| Compound | Theory | Remark | Reaction energy (electronic) [eV] | Free energy of reaction, ΔG$_r$, at 200 °C and a partial pressure of 1 bar for each gas [eV] | Free energy of reaction, ΔG$_r$, at 300 °C and a partial pressure of 1 bar for each gas [eV] | Free energy of reaction, ΔG$_r$, at 400 °C and a partial pressure of 1 bar for each gas [eV] |
|---|---|---|---|---|---|---|
| reaction RuH2(PF3)4(g) + 4 O3(g) → Ru(s) + 4 POF3(g) + H2(g) + 4 O2(g) | RPBE//rev-vdW-DF2 | this method missed its lab check, putting depositions too far uphill | -14.55 | -17.06 | -17.58 | -18.08 |